{"formula": "ytterbium scandium rhodium telluride (YbScRh₂Te₂)", "sg": "P4̄m2, tetragonal", "case": "under biaxial strain of +1% in the (001) plane, other dimensions fixed", "xc": "PET-OMat-S (machine-learned potential)", "strain energy [meV per atom]": 3.258, "mean biaxial stress (tension positive) [GPa]": 2.267}